Simulation summary

Rb2AgNbS4 [Fddd], (010) surface, 10.1 Å film; HSE; surface formation energy 0.2 J m⁻²
Ta4SnC2As [P-6m2], (11-20)-oriented surface, thickness t = 8.1 Å; r²SCAN; surface formation energy 2.3 J m⁻²
Mg3PtAu2 [P4/mmm], (101)-oriented surface, thickness t = 12.1 Å; PET-OMAD-S (machine-learned potential); surface formation energy 1.2 J m⁻²
Th2N2S [P-3m1], (11-20)-oriented surface, thickness t = 8.0 Å; CHGNet 0.3.0 (machine-learned potential); surface formation energy 0.7 J m⁻²
ordered WGe0.5Si1.5 [P2_1/m], (010)-oriented surface, thickness t = 9.1 Å; PET-OMAD-S (machine-learned potential); surface formation energy 2.1 J m⁻²
Ta2Pd [Fmmm], (110) surface, 13.8 Å film; rev-vdW-DF2 (remark: doubtful: it includes the strain energy of another functional's geometry); surface formation energy 2.7 J m⁻²
Nb3WMo8 [Immm], (001)-oriented surface, thickness t = 4.7 Å; GGA-PBEsol; surface formation energy 3.8 J m⁻²
SrPdP [P-6m2], (11-20)-oriented surface, thickness t = 8.2 Å; r2SCAN+D3(BJ)-ATM+SOC; surface formation energy 1.3 J m⁻²
Ti2Se [C2/m], (001) surface, 9.1 Å film; GGA-PBEsol; surface formation energy 0.7 J m⁻²
Sc2HfB6 [P6/mmm], (10-10)-oriented surface, thickness t = 18.8 Å; HSE12 (remark: doubtful: it includes the strain energy of another functional's geometry); surface formation energy 3.4 J m⁻²
Ti2ZnN MAX phase, (10-10)-oriented surface, thickness t = 7.8 Å; GGA-PBEsol; surface formation energy 2.4 J m⁻²
Sc6Zr2Ag [P-62m], (10-10)-oriented surface, thickness t = 7.3 Å; BEEF-vdW (remark: doubtful: it includes the strain energy of another functional's geometry); surface formation energy 1.6 J m⁻²
Sc5SnTe5 [C2/m], (100) surface, 6.1 Å film; HSE12s (remark: doubtful: it includes the strain energy of another functional's geometry); surface formation energy 1.1 J m⁻²
PbTe2 [Pa-3], (001)-oriented surface, thickness t = 11.4 Å; GGA-PBEsol; surface formation energy 0.2 J m⁻²
chromium(II) bromide [P4_2/mnm], (001)-oriented surface, thickness t = 7.5 Å; HSE (remark: doubtful: it includes the strain energy of another functional's geometry); surface formation energy 0.6 J m⁻²
Hf3Se [Cmcm], (010)-oriented surface, thickness t = 10.2 Å; HSE (remark: doubtful: it includes the strain energy of another functional's geometry); surface formation energy 2.1 J m⁻²